DFT results

Formula & System & Functional & Remark & Energy change of the overall reaction per etched atom [eV] \\
\hline
fluorinated ($\bar{1}$11) surface of monoclinic ZrO$_{2}$ with 18.0 F atoms per nm² & reaction Zr* + 4 F* + 2 PEt3(g) → Zr vacancy + ZrF4(PEt3)2(g) at a top Zr atom (originally bonded to 6 F; already out on the surface, 6.4 Å from its lattice site), 1.33 nm² cell of a rebuilt version of the surface & r2SCAN+rVV10 & not checked against measurements; the surface has many rebuilt forms, and lower ones may exist; the surface is metastable, as it has a lower form & 0.67 \\